Simulation summary

- TiNbGaAl in Pmmm, Zn substituting for Al, 1 in 8: r²SCAN+SOC N(E) within ~0.4 eV of EF 0.525 states/eV per atom
- Ba₃Ti₄O₉ in R-3m, no. 166, Cs on the Ba site (12-fold site), site fraction 1/6: r2SCAN N(E) within ~0.4 eV of EF 0.269 states/eV per atom, spin polarization ratio near the Fermi energy 76.45 %, total magnetic moment per cell 6.997 μB, maximum local spin moment 0.683 μB
- ordered Ba₂.₅Sr₀.₅Zn₃Ga in P1, no. 1, distant pair: r2SCAN N(E) within ~0.4 eV of EF 0.771 states/eV per atom, energy of the pair relative to the two isolated defects -0.010 eV
- PdNiGe in P4/nmm, no. 129, Cr on the Ge site, site fraction 1/8: HSE06 N(E) within ~0.4 eV of EF 0.228 states/eV per atom, spin polarization ratio near the Fermi energy 43.24 %, total magnetic moment per cell 3.177 μB, maximum local spin moment 3.455 μB
- TiCu₂Ge in P4/mmm, no. 123: r²SCAN+D3(BJ)-ATM+SOC N(E) within ~0.4 eV of EF 0.547 states/eV per atom
- Sc₄ZnPt₇ in Imm2, no. 44, intermediate pair configuration: PBEsol N(E) within ~0.4 eV of EF 0.319 states/eV per atom
- Zr₂Ti₂VC₅ in R-3m, no. 166, neutral vanadium-on-Ti antisite, calculated in a cell of 40 atoms: r2SCAN N(E) within ~0.4 eV of EF 0.261 states/eV per atom
- Co4AsSb3 in Pmm2, neutral As interstitial, 32-atom cell: BLYP (remark: doubtful: a label or description may not fit the structure that was computed) N(E) within ~0.4 eV of EF 0.685 states/eV per atom